DFT results

With r²SCAN+rVV10, we obtain for amorphous Sn63Ga27W10 oxide (remark: a learned potential made the glass) a high-frequency dielectric constant ε_∞ of 4.10 and an ε_s of 13.7.
Calculations on a-Zr0.82La0.18O0.916N0.663 with r²SCAN+rVV10 (remark: a learned potential made the glass) yield a high-frequency dielectric constant ε_∞ of 6.04 and an ε_s of 28.7.
Calculations on a-(SiO2)0.562(GeO2)0.229(TiO2)0.167(B2O3)0.042 with r²SCAN+rVV10 (remark: a learned potential made the glass; the cells have voids) yield a high-frequency dielectric constant ε_∞ of 2.46 and an ε_s of 5.05.
Calculations on a-(In2O3)0.387(Al2O3)0.294(SnO2)0.185(ZnO)0.134 with r²SCAN+rVV10 (remark: a learned potential made the glass) yield a high-frequency dielectric constant ε_∞ of 3.80 and an ε_s of 13.9.